In experiments on SbNbO4 (stibiocolumbite, Pna21), the density is 5.68 g/cm³. With DFT (PBEsol), we obtain for SbNbO₄ in I4̄m2, tetragonal a density ρ of 5.203 g/cm^3, a mean NN distance of 2.024 Å, a length of lattice vector a of 3.978 Å, a lattice constant c of 11.24 Å and an average distance from the Nb site to its 6 nearest neighbors of 2.005 Å.